Simulation summary

With r²SCAN+D3(BJ)-ATM, we obtain for a neutral vacancy on the F sublattice (site 1 of 3) in KRb₄F₅ (Immm, no. 71) (simulation box of 30 atoms) a theoretical widest gap near the Fermi level of 5.243 eV and a theoretical gap between filled and empty levels of 0.534 eV.

With HSE12s, we obtain for a (001)-oriented surface of HfKO₃ (C2/c, no. 15) (film thickness 8.3 Å) an electron affinity of 1.9 eV.

With DFT-PBEsol, we obtain for neutral Al on the P site (site 1 of 4) in Al₄CdP₄Se (R3m, no. 160) (40-atom host supercell, chemical potentials taken from the elemental phases) (remark: doubtful) a formation energy of 3.5 eV.

With hybrid DFT (HSE06), we obtain for PtCoSr₃O₆ (R3̄c, no. 167) (remark: doubtful) a theoretical widest gap near the Fermi level of 3.740 eV.

Calculations on the (100) surface of In4GaP4Sb (Imm2) (8.4 Å film) with HSE12s+SOC yield an ionization potential of 4.9 eV.

Calculations on Pb substituting for Ag in AgHg2TlS4 (I-42m) (1 in 4) with DFT (r2SCAN) yield a lattice constant a of 6.014 Å, a lattice constant c of 11.84 Å, a mean distance from the doped site to its 4 nearest neighbours of 2.829 Å and a change in volume per atom of 3.441 %.

Calculations on a neutral vacancy on the N sublattice (site 3 of 3) in AlGa₅N₅As (P3, no. 143) (36-atom host supercell, chemical potentials taken from the elemental phases) with r²SCAN+rVV10 (remark: doubtful: it includes the strain energy of another functional's geometry) yield a formation energy of 3.4 eV.

Calculations on a neutral vacancy on the O sublattice (site 1 of 4) in Hf₃Al₂Sr₃O₁₂ (R3, no. 146) (simulation box of 40 atoms) with evGW0@r²SCAN yield a theoretical gap between filled and empty levels of 3.880 eV.